{"compound": "CsC8", "space_group": "P6/mmm, No. 191", "method": "GGA-PBEsol", "DOS within ~0.2 eV of EF [states/eV per atom]": 0.223}
{"compound": "(10-10)-oriented ReFe3 surface", "space_group": "P6_3/mmc, No. 194", "system": "8.7 Å thick film", "method": "DFT-LDA", "remark": "doubtful: it includes the strain energy of another functional's geometry", "specific surface energy [J m⁻²]": 4.23}
{"compound": "B6P5As", "space_group": "Cm", "system": "Si substituting for P (site 4 of 5), 1 in 15", "method": "r²SCAN", "lattice parameter a [angstrom]": 10.74, "unit-cell parameter b [angstrom]": 3.237, "unit-cell parameter c [angstrom]": 9.170, "average distance from the dopant site to its 4 nearest neighbors [angstrom]": 2.016, "relative change in mean atomic volume [%]": 0.396}
{"compound": "TlInTe5", "space_group": "I-4", "method": "GGA-PBEsol", "density [g cm⁻³]": 6.839, "avg. NN distance rNN [angstrom]": 2.861, "lattice parameter a [angstrom]": 7.964, "unit-cell parameter c [angstrom]": 7.327, "mean separation ⟨d⟩ between indium and its 4 closest neighbors [angstrom]": 2.827, "mean separation ⟨d⟩ between thallium and its 4 closest neighbors [angstrom]": 2.887}